## NiAs-type SnCu, Ni_Sn, substitution level 1/16
AM05 results
density of states within about 0.4 eV of the Fermi level: 0.394 states/eV per atom

## B11 TiAu in P4/nmm, tetragonal, Sc_Au, substitution level 1/16
r2SCAN+SOC results
density of states within about 0.4 eV of the Fermi level: 0.663 states/eV per atom

## orthorhombic Zr3Fe in Cmcm, orthorhombic, Ru_Fe, substitution level 1/6
HSE06 results
density of states within about 0.4 eV of the Fermi level: 0.924 states/eV per atom

## trigonal TaSi3C4 in P3m1, trigonal, B_C (site 3 of 4), substitution level 1/16
TPSS results
remark: doubtful: the average over energy may be far from the value at the Fermi level itself, and can even change the other way
density of states within about 0.4 eV of the Fermi level: 0.223 states/eV per atom

## NbTi2SnS8 in C2
r2SCAN+D3(BJ) results
density of states within about 0.4 eV of the Fermi level: 0.325 states/eV per atom

## Co4InSe8 in I-4m2, P substituting for Se (3-fold site), 1 in 16
LDA results
density of states within about 0.4 eV of the Fermi level: 0.662 states/eV per atom

## tetragonal Pt4AuCu in P4/mmm, tetragonal, neutral V_Cu, 24 atoms per supercell
PBEsol results
density of states within about 0.4 eV of the Fermi level: 1.148 states/eV per atom

## hexagonal Nb2Fe3Co in P63/mmc, hexagonal, Cu_Fe, substitution level 1/18
r2SCAN results
density of states within about 0.4 eV of the Fermi level: 1.044 states/eV per atom
spin polarisation near the Fermi level: 9.29 %
net spin moment of the cell: 49.33 μB
largest spin moment on one atom: 2.643 μB